DFT-r2SCAN run on AuCrSe2 (R-3m) finished: frequency of the highest phonon mode = 309 cm^-1